Ca2CuZn2P3 (P63/mmc), Cu and Zn on each other's sites, charge: 0 by DFT-r2SCAN => antisite pair formation energy (nearby sites) 0.47 eV
clinoenstatite (MgSiO3), interchange of one Mg atom and one Si atom, charge: 0 by DFT-r2SCAN => antisite pair formation energy (nearby sites) 3.14 eV
ziesite (Cu2V2O7), interchange of one Cu atom and one V atom, charge: 0 by DFT-r2SCAN => antisite pair formation energy (nearby sites) 2.78 eV
LaMgGa (P-62m), interchange of one Ga atom and one Mg atom, charge: 0 by DFT-r2SCAN => antisite pair formation energy (nearby sites) 1.02 eV
Zr3Si (P42/n), Si and Zr on each other's sites, charge: 0 by DFT-r2SCAN => antisite pair formation energy (nearby sites) 2.98 eV
Gd2Zn(SO4)2(TeO3)2 (P-1), interchange of one Gd atom and one Zn atom, charge: 0 by DFT-r2SCAN => antisite pair formation energy (nearby sites) 2.26 eV
SrAg2V4O12 (P4/nbm), interchange of one Ag atom and one Sr atom, charge: 0 by DFT-r2SCAN => antisite pair formation energy (nearby sites) 1.09 eV
Co2AlSi2 (P-3m1), interchange of one Al atom and one Si atom, charge: 0 by DFT-r2SCAN => antisite pair formation energy (nearby sites) -0.04 eV
Ti3W (Fm-3m), interchange of one Ti atom and one W atom, charge: 0 by DFT-r2SCAN => antisite pair formation energy (nearby sites) -0.18 eV
Y2VO5 (C2/c), interchange of one V atom and one Y atom, charge: 0 by r2SCAN+U => antisite pair formation energy (nearby sites) 2.50 eV
YCoGa (Pnma), interchange of one Co atom and one Ga atom, charge: 0 by DFT-r2SCAN => antisite pair formation energy (nearby sites) 0.53 eV
Mg2Ir3Sb (P-3m1), interchange of one Mg atom and one Sb atom, charge: 0 by DFT-r2SCAN => antisite pair formation energy (nearby sites) 0.69 eV